Computed values

TiRh [P4/mmm] by r²SCAN -> color coordinate L* 75, CIE 1976 a* coordinate 6, b* coordinate in CIELAB colour space -1, chroma C* 6
TaSeS [P3m1] by r2SCAN+rVV10 -> color coordinate L* 69, CIE 1976 a* coordinate 4, b* coordinate in CIELAB colour space 24, chroma C* 25
Y2Hf2Sn2N [I4/mmm] by r²SCAN -> color coordinate L* 76, CIE 1976 a* coordinate -2, b* coordinate in CIELAB colour space 4, chroma C* 5
PdPt2Cu [R-3m] by r²SCAN -> color coordinate L* 87, CIE 1976 a* coordinate 1, b* coordinate in CIELAB colour space 5, chroma C* 5
TaS2 [C2/m] by r2SCAN+rVV10 -> color coordinate L* 73, CIE 1976 a* coordinate -4, b* coordinate in CIELAB colour space 18, chroma C* 19
Ca7Ni4Si13 [P4/m] by r²SCAN -> color coordinate L* 78, CIE 1976 a* coordinate -1, b* coordinate in CIELAB colour space 2, chroma C* 2
TiW3 [P4/mmm] by r²SCAN -> color coordinate L* 80, CIE 1976 a* coordinate 1, b* coordinate in CIELAB colour space 4, chroma C* 4
CaAu8Sn3 [R3m] by r²SCAN -> color coordinate L* 83, CIE 1976 a* coordinate 0.00, b* coordinate in CIELAB colour space 5, chroma C* 5